| Compound | Space group | Case | Theory | Result |
|---|---|---|---|---|
| Ga7P2As2Sb3 | No. 8 | neutral Sb-on-P antisite (site 2 of 2), 28-atom supercell | r²SCAN | mean radial displacement of the defect's first coordination shell (positive outward) 0.193 angstrom; max. displacement of host atoms 0.271 angstrom |
| ordered Hf0.5Ti0.5WAs2 | No. 8 | - | DFT-LDA | density of states N(E) averaged over approximately EF ± 0.4 eV 0.438 states/eV per atom |